We ran rev-vdW-DF2 on the dissociation of SiH$_2$Br$_2$* into SiHBr$_2$* and H* on Si-terminated hexagonal MoSi$_2$(10$\bar{1}$1) (remark: this method missed its lab check; the saddle is mainly another motion than the bond's breaking; further bonds break past the saddle) and found that its E$_a$ from the adsorbed reactant is 0.22 eV and its transition-state energy relative to the gas-phase reactant is -0.26 eV.
When the reaction Hf(OiPr)4 → C12H27HfO4* + H* (by C-H scission; Hf(OiPr)4 = tetraisopropoxohafnium) at a full inhibitor layer of aniline (bound by aniline → C6H6N* + ½ H2; 5.4 per nm²) on Cu(111) (clean surface) (1.48 nm² of surface per supercell) is calculated with rev-vdW-DF2//r²SCAN+rVV10 (remark: not checked against measurements; a surface atom is drawn up, over an unknown barrier; the inhibitors move aside, over an unknown barrier), the reaction energy from the separated reactants to the adsorbed products is 1.47 eV.
When a bilayer of α-In2Se3-type Ga2S3 (fourfold side down) in AbBcA CaAbC stacking (atomic planes listed from the bottom, A/B/C for anions and a/b/c for cations) is calculated with r²SCAN+rVV10 (remark: not checked against measurements), the VBM vs. upper vacuum level (at 0.31 of Γ→M) is -7.161 eV, the VBM weight on layer 1 from the bottom is 0.00 %, the VBM weight on layer 2 from the bottom is 100 %, the M-valley conduction band edge E$_c$ relative to the vacuum level on the upper side is -6.564 eV, the layer-resolved CBM weight (layer 1, numbered bottom to top) is 99 % and the layer-resolved CBM weight (layer 2, numbered bottom to top) is 1 %.
When a pair of neutral Tc and Cs atoms in vacuum (technetium projectile, cesium target at rest, energies in the laboratory system, classical scattering by the repulsive branch of the lowest state identified) is calculated with scalar-relativistic r²SCAN (remark: not checked against measurements), the nuclear stopping cross section per target atom at a projectile energy of 174 eV is 468 eV Å², the nuclear stopping cross section per target atom at a projectile energy of 521 eV is 904 eV Å², the nuclear stopping cross section per target atom at a projectile energy of 1737 eV is 1670 eV Å² and the nuclear stopping cross section per target atom at a projectile energy of 5210 eV is 2710 eV Å².
When the elementary step Al(N(CH$_3$)$_2$)F$_2$* ⟶ AlF$_2$* + N(CH$_3$)$_2$* on Al/Ni-terminated NiAl(110) is calculated with rev-vdW-DF2 (remark: this method puts whole depositions too far uphill), the reaction energy with each species adsorbed separately is 0.83 eV.
We ran r²SCAN+rVV10 on wurtzite-type AlN doped with silicon on 2.08% of the cation sites and carbon on 2.08% of the anion sites (zero pressure, one Al$_{47}$SiCN$_{47}$ SQS) and found that its (Z*$_{11}$ + Z*$_{22}$)/2 of C, mean, with axis 3 along c is -2.59 e and its mean Born effective charge of carbon parallel to the c axis is -2.65 e.
When F_O in amorphous In-Ga-Zn-O (In:Ga:Zn = 1:4:1) (relative to half a molecule each of F$_2$ and O$_2$, electron chemical potential at the CBM, O site with original nearest neighbours Ga at 1.82, 1.83 Å and Zn at 2.02 Å) is calculated with r²SCAN (remark: a learned potential made the glass; not checked against measurements; one site in one model), the formation energy of the defect in the +1 charge state is -0.03 eV.
We ran ωB97M-V/C-PCM//B3LYP-D4 on the aqueous cleavage of the Si-O bond of SiF2-O in the ring SiF2O(SiH2O)4 (a cluster model of SiO2) by HF2⁻ (1 M etchant, 3 more waters treated explicitly, associative channel) (remark: this method missed its lab check) and found that its fourth transition-state free energy with respect to infinitely separated reactants (silicon–oxygen bond cleavage, 25 °C) is 1.6 kJ/mol and its relative free energy of the product complex (PC) at 25 °C, with the sum of the isolated reactants set to zero is -9.8 kJ/mol.
When a bismuth(0001) slab [R$\bar{3}$m] (A7 structure, 16.6 Å slab, relaxed in the 1×1 cell, cut between atomic planes 2.53 Å apart) is calculated with r²SCAN, the workfunction is 4.04 eV. In the lab, Bi (rhombohedral, R-3m) shows a work function of 4.4 eV (photoelectric).
We ran r²SCAN+rVV10 on the reaction Si-H + CH3OH → Si-OCH3 + H2 of one molecule with one Si-H bond in hydrogenated amorphous silicon nitride (SiN:H) with 20% H (modelled as Si44N62H26) (at one 1.47 Å bond picked as typical, with the attacked Si bonded to H at 1.47, N at 1.70, N at 1.73 and N at 1.78 Å, and the leaving H to 1 Si) (remark: barely checked against measurements; the glass is a bond-switching model; probably about 0.2 eV too low, to judge by coupled cluster on molecules) and found that its transition state energy E$_{TS}$ (referenced to the free gas and pristine glass) is 1.96 eV and its E$_a$ (from the molecule's lowest state next to the bond) is 1.55 eV.
We ran GGA-PBEsol on cation–anion codoped Pca2₁ ZrO$_2$ (Y on 6.25% of cation sites, F on 3.12% of anion sites) (zero stress, single Zr$_{30}$Y$_2$O$_{62}$F$_2$ SQS, homogeneous polarization switching via the tetragonal phase) (remark: not checked against measurements) and found that its ferroelectric switching barrier is 41.9 meV per formula unit, its energy of the switched state relative to the initial state, with the dopant sites unchanged is 9.8 meV per formula unit and its spontaneous polarization P$_s$ (half the switched charge along c) is 50.4 μC/cm².
When a Zn atom (bonded to 4 O; 3.18 Å from the defect) at interstitial H (charge -1; as H on metal; nearest metals Ga at 1.6 Å, In at 2.2 Å, Zn at 3.2 Å, Zn at 3.3 Å and Zn at 3.3 Å) in a-InGaZnO (In:Ga:Zn = 3:1:2) is calculated with HSE06 on r²SCAN geometries (remark: such values missed their lab check; a learned potential made the glass; usually not the lowest form at this charge), the ⁶⁷Zn NMR quadrupolar coupling parameter C_Q is -7.4 MHz.
We ran RPBE on Ni at a substitutional site (Ni$_{Rh}$) in fcc rhodium (remark: the same calculation in PBEsol missed its lab check) and found that its isotropic elastic dipole (positive for lattice expansion) is -3.7 eV.
We ran r²SCAN on an O vacancy near the interface of amorphous HfO2 on amorphous InGaZn4O7 (6.7 Å into the amorphous InGaZn4O7 from interface 1, total charge 0, reaction: the O vacancy + H2 → 2 H on its cations) (remark: one path at one site in one model; not checked against measurements) and found that its activation energy of the forward reaction is 1.48 eV, its reverse energy barrier is 0.70 eV and its E$_{FS}$ − E$_{IS}$ is 0.78 eV.
When a surface C atom (bonded to 3 H and Si; 1.9 Å below the surface's top heavy atom; one of 2 alike) of trimethylsilylated α-cristobalite SiO$_2$(101) (2.4 OSiMe3/nm², 2.4 OH/nm²) is calculated with r²SCAN on r²SCAN+rVV10 geometries (remark: one of several forms of this termination), the net Bader charge of the carbon atom in the ground state is -0.77 e, the q$_{Bader}$(C) with the core hole (hole charge included) is -1.41 e and the spread of initial-state C 1s binding-energy shifts over like sites (maximum minus minimum) is 0.10 eV.
We ran r²SCAN-D4/SMD//B3LYP-D4 with no outer waters and a literature proton hydration energy on NbO(C$_2$H$_3$O$_2$)(OH)$_2$(H$_2$O)(aq) + H$_2$O = NbO(C$_2$H$_3$O$_2$)(OH)$_3$(H$_2$O)⁻ + H⁺ (ligand, in any protonation state: acetate) (remark: the same calculation in ωB97M-V/SMD missed its lab check; the method's mean absolute error on like measurements is 4.0 log units) and found that its acid ionization constant (pK_a) at 25 °C is 4.4.
When an O atom (neighbours Zn at 1.96 Å (which has 4 O), Zn at 1.98 Å (4 O), In at 2.17 Å (5 O), In at 2.35 Å (6 O); 2.43 Å from the defect) at interstitial H (charge -1; as H on metal; nearest metals Zn at 1.6 Å, In at 1.9 Å, Zn at 2.4 Å, Zn at 2.7 Å and In at 2.8 Å) in amorphous InZnO_x (In/Zn = 1/1) is calculated with r²SCAN (remark: not checked against measurements; a learned potential made the glass; usually not the lowest form at this charge; without the cell's charged background, about 0.2 eV higher per unit of positive charge; with the core hole its sign may differ), the ΔE$_B$(O 1s, initial state) with respect to the pristine-film O average is -0.08 eV and the initial-state O 1s core-level shift (CLS) from the same atom's binding energy in the pristine structure is -0.50 eV.
We ran r²SCAN on HSE06 geometries on a defect pair of substitutional Ge on the Si site and a C vacancy defect (Ge$_{Si}$–Vac$_{C}$) in 4H-silicon carbide (4H polytype, charge -1, spin 1/2, on the hexagonal site of C and the hexagonal site of Si, about C1 symmetry, nucleus: Si with 4 C at 1.88 to 1.90 Å, 3.09 Å from the atom with the most spin) (remark: the isotropic part lacks core polarization) and found that its ²⁹Si a$_{iso}$ is -33.9 MHz and its anisotropic ²⁹Si hyperfine constant b (A∥ = a + 2b) is -3.23 MHz.
When decomposition of adsorbed Mo(PF$_2$)(PF$_3$)$_2$ to adsorbed Mo(PF$_2$)(PF$_3$) and adsorbed PF$_3$ on the Mo(110) surface is calculated with rev-vdW-DF2 (remark: this method puts whole depositions too far uphill), the reaction energy with each species adsorbed separately is -0.74 eV.
We ran r²SCAN+rVV10 on polar orthorhombic (Pca21) Hf0.5Zr0.5O2 with Ce on 6.25% of the cation sites ((001) film at +1% biaxial strain, one quasi-random Hf15Zr15Ce2O64 cell) and found that its mean Bader net atomic charge on cerium is 2.42 e, its mean Bader net atomic charge on hafnium is 2.73 e, its mean Bader net atomic charge on zirconium is 2.69 e and its mean Bader net atomic charge on oxygen is -1.35 e.
When an O vacancy near the interface of amorphous HfO2 on amorphous InGa3Zn2O8 (0.7 Å into the amorphous InGa3Zn2O8 from interface 2, total charge +1, reaction: H in the O vacancy → the vacancy + H on a nearby anion) is calculated with HSE (remark: one path at one site in one model; may include a change elsewhere in the stack; the products have a lower arrangement; not checked against measurements), the reverse energy barrier is 0.27 eV and the E$_{FS}$ − E$_{IS}$ is 0.88 eV.
When thermal atomic layer deposition of Ni$_2$Si on the Ni-terminated (100) surface of δ-Ni$_2$Si (lattice parameters b < a < c) by sequential exposure to Ni(CH$_2$CHCH$_2$)$_2$ and Si$_2$H$_6$ (doses: 10 Pa for 2 s then 100 Pa for 10 s, with 5 s purges) is calculated with a mean-field microkinetic model on r²SCAN+rVV10//rev-vdW-DF2 (worse than guessing on published processes) (remark: this model missed its lab check; growth from the precursor alone may be false; the precursor already loosens a ligand as it lands; the model has no sink for the precursor's carbon, so any that stays limits growth; saturation is unsure, as dense layers rebuild the surface; self-limited growth, off the film's composition, with solid SiC favoured), the net growth per cycle of nickel at a deposition temperature of 100 °C is 2.7 atoms/nm² and the net growth per cycle of silicon at a deposition temperature of 100 °C is 5.4 atoms/nm².
We ran TASK on V$_3$B$_2$ [P4/mbm] (remark: not checked against measurements) and found that its (ρ₀λ)_a, constant mean free path is 17.2 ×10⁻¹⁶ Ω m², its ρ₀λ product along c (constant mean free path approximation) is 10.1 ×10⁻¹⁶ Ω m² and its direction-averaged ρ₀λ product (constant mean free path approximation) is 13.9 ×10⁻¹⁶ Ω m².
When Ti(C$_6$H$_6$)$_2$ surface species on an Al$_3$Ti(110) slab with aluminum termination is calculated with rev-vdW-DF2, the change in zero-point vibrational energy (ZPVE) upon adsorption is 0.04 eV, the net QTAIM charge on the adsorbate is 0.10 e, the adsorption-induced work function shift Δφ for a surface area of 1.87 nm² per adsorbate is -0.69 eV and the highest-frequency harmonic mode of the adsorbate is 3127 cm-1.